Computed values

[r2SCAN meta-GGA] Ca₂Ga₂SiO₆(OH)₂ [I4̄2m]: average total dielectric constant (electronic + ionic) = 7.5, mean polar optical phonon energy = 68 meV, mean phonon frequency = 69 meV
[r2SCAN meta-GGA] ordered Mg₀.₂₅Zn₀.₇₅S [P4̄3m]: average total dielectric constant (electronic + ionic) = 8.0, mean polar optical phonon energy = 44 meV, mean phonon frequency = 28 meV
[r2SCAN meta-GGA] LiNbO₂ [R3m]: average total dielectric constant (electronic + ionic) = 14.3, mean polar optical phonon energy = 62 meV, mean phonon frequency = 49 meV
[r2SCAN meta-GGA] monoclinic GaAlO₃: average total dielectric constant (electronic + ionic) = 9.5, mean polar optical phonon energy = 85 meV, mean phonon frequency = 56 meV
[r2SCAN meta-GGA] ordered Mg₀.₅Cd₀.₅Se [R3m]: average total dielectric constant (electronic + ionic) = 8.0, mean polar optical phonon energy = 31 meV, mean phonon frequency = 20 meV
[r2SCAN meta-GGA] stannite Cu₂ZnSiTe₄: average total dielectric constant (electronic + ionic) = 12.7, mean polar optical phonon energy = 26 meV, mean phonon frequency = 18 meV
[r2SCAN meta-GGA] anosovite-type Ta₃N₅: average total dielectric constant (electronic + ionic) = 40.8, mean polar optical phonon energy = 86 meV, mean phonon frequency = 50 meV
[r2SCAN meta-GGA] Al4CO4 [Cmc21]: average total dielectric constant (electronic + ionic) = 5.9, mean polar optical phonon energy = 96 meV, mean phonon frequency = 62 meV